DFT-r2SCAN gives Al₇GaGd₈O₂₄ (space group P-1) a ρ_calc of 7.53 g/cm³, an energy above the convex hull of competing phases of 6 meV atom⁻¹ and a cohesive energy Ec of 6.70 eV/atom.